Pd6AgAu3Sb2 [Cm] | DFT (PBEsol) | cell volume per atom: 16.4 Å^3/atom